[HSE06] RbInSn2Se6 [Cmcm]: calculated VBM–CBM gap = 1.6 eV
[r²SCAN] ErCuS2 [Pnma]: density = 6.07 g/cc, decomposition energy (negative if stable) = -13 meV atom⁻¹ [measured: ErCuS2 (orthorhombic ErCuS2 type, P212121): density 6 g/cm³ (X-ray density)]
[r²SCAN+rVV10] ThPSe [P21/c]: E_f = -1.7 eV per atom
[r²SCAN+rVV10] Th2CS2 [P-3m1]: magnetic moment = 0.0 Bohr magnetons per atom